Crystal	Space group	Functional	Remark	Result
Nb3Ru	P4/mmm	PBEsol	-	density of electronic states g(E) within roughly 0.2 eV on either side of the Fermi level 0.545 states/eV per atom; Fermi-surface average of v_F 5.559 10⁵ m/s
PbCuF₆	P3̄, no. 147	v2-sregTM	-	magnetization M 0.16 μB/atom
SnCu₂S₂Se	Cmc2₁, no. 36	r2SCAN	-	bulk modulus 69 GPa
SnSi₄O₉	C2, no. 5	MACE-MPA-0 (machine-learned potential)	-	bulk modulus 110 GPa
Ni₃Pt₅Fe₂	C2/m, no. 12	MACE-MPA-0 (machine-learned potential)	-	atomic volume 13.7 Å³/atom
FeWP2	P-6m2	r2SCAN	doubtful: the average over energy may be far from the value at the Fermi level itself, and can even change the other way	density of electronic states g(E) within roughly 0.4 eV on either side of the Fermi level 0.577 states/eV per atom
InFe₆Ge	P4/mmm, no. 123	PBEsol	-	computed bandgap energy 0.00 eV
Cu₂AgCo₃	P3m1, no. 156	MACE-MPA-0 (machine-learned potential)	-	atomic volume 12.6 Å³/atom
FeRuP₄	P2/m, no. 10	WC	doubtful: the gap is so narrow that the bands may be inverted	conduction-band effective mass 1.18 m_0
Cd2SSe	P4/mmm	PBEsol	-	formation energy from the elements -0.50 eV per atom
Be₂Si	Fm3̄m, no. 225	TM	-	atomic volume 12.0 Å³/atom
zinc blende InSb	F4̄3m, no. 216	OFR2	-	total-energy difference E − E_C2/m -285.2 meV/atom